r2SCAN0 gives CuGaSe2 (Pm) (at 0.5 GPa) a theoretical smallest direct gap of 1.845 eV. Measurements on CuGaSe2 (chalcopyrite, I-42d) at ambient pressure find a band gap of 1.68 eV.